PET-OMat-S (machine-learned potential) run on rhombohedral CuGeAsSe (R3m, no. 160) finished: elastic constant C44 = 25.78 GPa, Poisson's ratio (Hill average) = 0.306, longitudinal speed of sound in a polycrystal = 4.256 km/s, transverse speed of sound in a polycrystal = 2.251 km/s, elastic Debye temperature = 264.9 K
MACE-MPA-0 (machine-learned potential) run on tetragonal RbK2ReO4 (I-4, no. 82) finished: elastic constant C44 = 7.30 GPa, Poisson's ratio (Hill average) = 0.327, longitudinal speed of sound in a polycrystal = 3.149 km/s, transverse speed of sound in a polycrystal = 1.597 km/s, elastic Debye temperature = 195.3 K
MACE-MPA-0 (machine-learned potential) run on tetragonal CaAg2GaS4 (I-42m, no. 121) finished: elastic constant C44 = 12.96 GPa, Poisson's ratio (Hill average) = 0.338, longitudinal speed of sound in a polycrystal = 4.212 km/s, transverse speed of sound in a polycrystal = 2.082 km/s, elastic Debye temperature = 251.1 K
PET-OMat-S (machine-learned potential) run on tetragonal MgCe6Sn (P4/mmm, no. 123) finished: elastic constant C44 = 34.46 GPa, highest zone-centre vibration of the computed cell = 201.0 cm⁻¹, Poisson's ratio (Hill average) = 0.194, longitudinal speed of sound in a polycrystal = 3.122 km/s, transverse speed of sound in a polycrystal = 1.925 km/s, elastic Debye temperature = 208.6 K
GGA-PBEsol run on tetragonal ordered Hf0.75Zr0.25Fe (P4/mmm, no. 123) finished: elastic constant C44 = 61.88 GPa, Poisson's ratio (Hill average) = 0.309, longitudinal speed of sound in a polycrystal = 4.982 km/s, transverse speed of sound in a polycrystal = 2.620 km/s, elastic Debye temperature = 354.0 K
PET-MAD-S 1.6 (machine-learned potential) run on Sr2Hg3Al (P-6m2) finished: elastic constant C44 = 18.28 GPa, highest zone-centre vibration of the computed cell = 187.9 cm⁻¹, Poisson's ratio (Hill average) = 0.279, longitudinal speed of sound in a polycrystal = 2.760 km/s, transverse speed of sound in a polycrystal = 1.528 km/s, elastic Debye temperature = 167.0 K
EAM (force field) run on hexagonal Co3NiCu2 (P-6m2, no. 187) finished: elastic constant C44 = 52.95 GPa, Poisson's ratio (Hill average) = 0.310, longitudinal speed of sound in a polycrystal = 5.140 km/s, transverse speed of sound in a polycrystal = 2.700 km/s, elastic Debye temperature = 399.8 K
MACE-MPA-0 (machine-learned potential) run on rhombohedral Zr3O2 (R-3c, no. 167) finished: elastic constant C44 = 88.48 GPa, Poisson's ratio (Hill average) = 0.314, longitudinal speed of sound in a polycrystal = 6.557 km/s, transverse speed of sound in a polycrystal = 3.414 km/s, elastic Debye temperature = 461.9 K
MACE-MPA-0 (machine-learned potential) run on Ti5Cr3N8 (P4mm) finished: elastic constant C44 = 74.39 GPa, Poisson's ratio (Hill average) = 0.276
r²SCAN run on PtNiRu2 (P4mm) finished: elastic constant C44 = 165.6 GPa, Poisson's ratio (Hill average) = 0.277, longitudinal speed of sound in a polycrystal = 5.790 km/s, transverse speed of sound in a polycrystal = 3.214 km/s, elastic Debye temperature = 450.4 K
GGA-PBEsol run on rhombohedral Fe3GaAl (R-3m, no. 166) finished: elastic constant C44 = 18.01 GPa, largest spin moment on one atom = 1.856 μB
MACE-MPA-0 (machine-learned potential) run on tetragonal CsCo2P2 (I4/mmm, no. 139) finished: elastic constant C44 = 33.02 GPa, Poisson's ratio (Hill average) = 0.266, longitudinal speed of sound in a polycrystal = 4.409 km/s, transverse speed of sound in a polycrystal = 2.488 km/s, elastic Debye temperature = 303.2 K